First-principles data

[LDA] wurtzite AlN with Ga on 66.7% of the cation sites, stress-free, one quasi-random Ga32Al16N48 cell, uniform polarization reversal through the layered hexagonal structure: spontaneous polarization (half the charge switched along c) = 137.3 μC/cm²
[HSE06 on r2SCAN geometries] a-InGaO (In:Ga = 3:1), In atom (bonded to 5 O; to 6 O without the defect; 2.40 Å from the defect) at an O vacancy (charge 0; the missing O was bonded to 3 In and 1 Ga; nearest metals Ga at 1.6 Å, In at 1.9 Å, In at 2.4 Å, In at 2.5 Å and In at 3.7 Å) (remark: such values missed their lab check, which had only other elements; a learned potential made the glass): quadrupole coupling C_Q of ¹¹⁵In = 161 MHz
[RPBE + dilute-defect thermodynamics] Zr3Al (Pm-3m), Zr_i (remark: not checked against measurements; a host atom left its site as it relaxed): effective formation energy at low temperature (stoichiometric crystal) = 4.04 eV
[r2SCAN+rVV10] a shorted capacitor of tetragonal (P4mm) BaTiO3 (001) between V(001) electrodes, 17 cation planes thick, ending in TiO2, bcc V strained to fit the film, abrupt single-domain model, planes counted from the interface that the polarization points away from (remark: not checked against measurements; the electrode is strained by up to 5.9%): mean cation Bader charge in cation plane 13 = 2.29 e, mean cation Bader charge in cation plane 14 = 1.56 e, mean cation Bader charge in cation plane 15 = 2.27 e, mean cation Bader charge in cation plane 16 = 1.57 e, mean cation Bader charge in cation plane 17 = 1.83 e
[RPBE ΔSCF on r2SCAN+rVV10 geometries] bare Cu(111), C atom (in C5H5; bonded to H and 2 C, and to Cu of the surface; one of 4 alike) of reacted MgCp2 (split into C5H5Mg (on Cu) and C5H5 (on Cu)), coverage 1.14 per nm² (remark: not checked against measurements; other products may be lower): core-level C 1s binding-energy shift (relative to C bonded to H, 2 C and Mg in gaseous MgCp2, after adding the adsorbate-free surface's work function) = -1.19 eV
[transition-state theory on ωB97M-V//r2SCAN+rVV10] methylated a-SiO2 (SiOCH model) with 2.8 Si-CH3 and 1.4 OH per nm², reaction [C4H11O3Si]* + Ru(tmm)(CO)3 → [C4H11O3Si]Ru(tmm)(CO)2* + CO (Ru(tmm)(CO)3 = tricarbonyl(trimethylenemethane)ruthenium) at a full inhibitor layer of butyltrihydroxysilane (bound by Si(nBu)(OH)3 → SiC4H11O3* + H*; 2.8 per nm²), less one molecule per cell,, 1.45 nm² cell, gas at 10 Pa (remark: not checked against measurements; an unconfirmed saddle; one patch of a glass that a learned potential made; the slab may have a lower form; with estimated vibrations): Arrhenius activation energy of the reaction from the adsorbed state (250 °C) = 1.92 eV, log10 of the rate constant of the reaction from the adsorbed state in s⁻¹ (250 °C) = -5.4, log10 of the reverse rate constant in s⁻¹ (250 °C) = 6.9, log10 of the reaction probability per collision (250 °C) = -15.9
[RPBE//rev-vdW-DF2] elementary step CH3NH* + * → CH3N* + H* on tetragonal WSi2(112) with Si termination (remark: not checked against measurements): reaction energy (each species adsorbed separately) = 0.19 eV
[ωB97M-V//ωB97X-D3(BJ)] gaseous V(OMe)⁻, anion of: methoxovanadium: ground-state spin multiplicity = 4
[CCSD(T)//ωB97X-D3(BJ)] gaseous CF2=CH, name: 2,2-difluorovinyl radical: adiabatic electron affinity = 1.93 eV
[r2SCAN+rVV10//rev-vdW-DF2] Mo((CH3)3CN)2Cl2 adsorbed on Mo(110) (remark: the same calculation in rev-vdW-DF2 missed its lab check; some starts fell apart, so it may be short-lived): adsorption energy (negative if bound) = -6.12 eV, formation energy (against Mo(s), CH4(g), NH3(g), HCl(g) and H2(g)) = 0.09 eV
[r2SCAN+rVV10//rev-vdW-DF2] dissociation of adsorbed AlH2(acac) into adsorbed AlH2 and adsorbed acetylacetonate on the (111) surface of Ir, acac: acetylacetonate (remark: this method puts whole depositions too far uphill; a bond is so stretched that an adsorbate may be little more than its pieces): reaction energy (each species adsorbed separately) = 1.47 eV
[rev-vdW-DF2] step Al(N(CH3)2)Cl2* → AlCl2* + N(CH3)2* on the Al/Ni-terminated NiAl(110) surface (remark: this method missed its lab check): activation barrier from the adsorbed reactant = 0.95 eV, energy of the transition state relative to the gas-phase reactant = -1.22 eV
[HSE06 on r2SCAN geometries] amorphous phase of In-Ga-Zn-O with 2:1:1 cation stoichiometry, O atom (of those within 4 Å) whose 1s level changes most at an O vacancy holding one H (charge +1) (remark: such values missed their lab check; a learned potential made the glass; some sites include a lasting rearrangement of the glass): size of the quadrupole coupling C_Q of ¹⁷O (mean over 20 sites) = 3.18 MHz, size of the quadrupole coupling C_Q of ¹⁷O (lowest of 20 sites) = 0.62 MHz, size of the quadrupole coupling C_Q of ¹⁷O (highest of 20 sites) = 6.37 MHz, scatter (1σ) of the size of the quadrupole coupling C_Q of ¹⁷O (over 20 sites) = 1.49 MHz, size of the quadrupole coupling C_Q of ¹⁷O (mean over the 4 sites where it's bonded to 2 In, 1 Ga and 1 Zn) = 2.80 MHz, size of the quadrupole coupling C_Q of ¹⁷O (mean over the 3 sites where it's bonded to 2 In and 2 Zn) = 1.52 MHz
[PBEsol at r2SCAN's lattice] zinc-blende GaAs (F-43m), interstitial H next to interstitial H, charge 0, Cs but nearly D2d symmetry, local vibrational mode: the highest of 4, mainly a stretch of H-H: harmonic wavenumber (64-site cell, one k-point) = 3801 cm-1
[r2SCAN+rVV10] clean W(110), surface W atom (bonded to 10 W, and to 2 C and N of the adsorbate; level with the adsorbate-free surface's top heavy atom) beside intact adsorbed imidazole, coverage 0.88 per nm²: shortest bond length W-W = 2.67 Å, longest bond length W-W = 3.37 Å, shortest bond length W-C (to the adsorbate) = 2.15 Å, longest bond length W-C (to the adsorbate) = 2.26 Å, bond length W-N (to the adsorbate) = 2.27 Å
[r²SCAN] 4H-carborundum (P63mc), Ta_i, net spin 1 μB at charge +2 and 0 μB at charge +1 (remark: from an extrapolated curve; such barriers missed their lab check, and real ones can be far lower): classical capture barrier from the configuration-coordinate curves (hole capture at charge +1) = 0.86 eV
[DD-PBE0] O-site N in amorphous In-Zn mixed oxide ([In]:[Zn] = 1:2), at an O site originally bonded to Zn at 1.86 Å, Zn at 1.90 Å, Zn at 1.90 Å (remark: a learned potential made the glass; not checked against measurements, and a related check on crystals missed; a single hole may be bound too weakly; one site in one model): transition level below conduction band (+1/0) = 0.80 eV, transition level below conduction band (0/-1) = 0.62 eV, transition level above valence band (+1/0) = 2.11 eV, transition level above valence band (0/-1) = 2.30 eV
[HSE06 on r2SCAN geometries] amorphous phase of In-Ga-Zn-O with 1:2:1 cation stoichiometry, Ga atom (neighbours O at 1.82, 1.87, 1.90 and 1.93 Å; nearest metal Zn at 3.20 Å; 2.46 Å from the defect) at interstitial H (charge 0; as H on metal; nearest metals Zn at 1.8 Å, Ga at 2.5 Å, Ga at 2.9 Å, Ga at 3.0 Å and Ga at 3.1 Å) (remark: a learned potential made the glass; this method's Ga and In couplings were 30 to 70% too small in two measured radicals; the isotropic part lacks core polarization; this form is never the stable one in HSE06): isotropic ⁶⁹Ga hyperfine coupling = -48.9 MHz, principal ⁶⁹Ga hyperfine value (smallest in size) = -48.4 MHz, principal ⁶⁹Ga hyperfine value (middle in size) = -49.1 MHz, principal ⁶⁹Ga hyperfine value (largest in size) = -49.2 MHz
[r²SCAN] amorphous In-Zn oxide (In:Zn = 5:1), Zn atom (bonded to 4 O; 3.15 Å from the defect) at an O vacancy holding one H (charge +1; as H on metal; the missing O was bonded to 4 In and 1 Zn; nearest metals Zn at 1.9 Å, In at 2.4 Å, In at 2.6 Å, In at 2.8 Å and In at 2.8 Å) (remark: not checked against measurements; a learned potential made the glass; without the cell's charged background, about 0.2 eV higher per unit of positive charge; with the core hole its sign may differ): initial-state Zn 1s binding-energy shift (relative to its element's mean in the defect-free film) = 0.27 eV, initial-state Zn 1s binding-energy shift (relative to the same atom without the defect) = 0.09 eV
[RPBE//rev-vdW-DF2] Ni2Al3 (P-3m1), (02-21) slab, outer planes as cut: Ni/Ni/Al/Al2 at depths of 0.0/0.1/0.8/0.9 Å, axes: 4.0 × 4.0 × 4.9 Å (remark: not checked against measurements): surface energy (at mid-range chemical potentials) = 2.13 J/m²
[r²SCAN] the Σ33 (118)[1-10] symmetric tilt grain boundary in fcc Al: shortest Al-Al distance = 2.53 Å
[r2SCAN+rVV10] polar orthorhombic (Pca21) HfO2 with Ti on 6.25% of the cation sites, (001) film at -2% biaxial strain, one quasi-random Hf30Ti2O64 cell, uniform polarization reversal with the polar and spacer layers swapping roles: mean travel of the anions relative to the cations = 0.605 Å, effective charge of an anion over its travel = -2.03 e
[rev-vdW-DF2] Langmuir–Hinshelwood step acac(a) + H2O(a) → Hacac(a) + OH(a) over Ru(10-15), Hacac: acetylacetone (enol), acac: acetylacetonate (remark: not checked against measurements): reaction energy (each species adsorbed separately) = -0.22 eV
[ωB97M-V//ωB97X-D3(BJ)] gaseous RuF2⁺, quartet, cation of: ruthenium difluoride: electronic energy of the sextet relative to the quartet = 0.47 eV